{"formula": "CaF2", "sg": "Fm-3m", "case": "O on F's site next to a vacancy of Ca, in its lowest form at each charge", "xc": "r2SCAN", "remark": "not checked against measurements", "relaxation volume (charge -2, Fermi level at the valence band top) [Å³]": 18.6, "relaxation volume (charge -2, Fermi level at the conduction band bottom) [Å³]": -2.9}
{"formula": "the gas-phase ligand exchange Ga(CH3)3 + Al(C2H5)3 → Ga(C2H5)(CH3)2 + Al(C2H5)2(CH3)", "xc": "PBE0-D3(BJ)//ωB97X-D3(BJ)", "remark": "not checked against measurements", "reaction enthalpy at 298 K [kJ/mol]": -3.3}
{"formula": "bare Ru(0001) surface", "case": "surface Ru atom (bonded to 9 Ru, and to F of the adsorbate; level with the adsorbate-free surface's top heavy atom; one of 4 alike) beside intact adsorbed WF6, coverage 0.99 per nm²", "xc": "r2SCAN+rVV10", "shortest bond length Ru-Ru [Å]": 2.59, "longest bond length Ru-Ru [Å]": 2.74, "bond length Ru-F (to the adsorbate) [Å]": 2.25}
{"formula": "amorphous In-Ga-Zn-O (In:Ga:Zn = 3:1:2)", "case": "O atom (neighbours Ga at 1.89 Å (which has 4 O), Zn at 2.00 Å (3 O), In at 2.20 Å (6 O), In at 2.41 Å (6 O); 2.61 Å from the defect) at an O vacancy holding one H (charge +1; as H on metal; the missing O was bonded to 3 In and 1 Zn; nearest metals Zn at 1.7 Å, In at 2.2 Å, In at 2.5 Å, In at 2.6 Å and In at 3.4 Å)", "xc": "LAK ΔSCF on r2SCAN geometries", "remark": "not checked against measurements; a learned potential made the glass; includes a lasting rearrangement of the glass; without the cell's charged background, about 0.2 eV higher per unit of positive charge", "core-level O 1s binding-energy shift (relative to its element's mean in the defect-free film) [eV]": 0.38}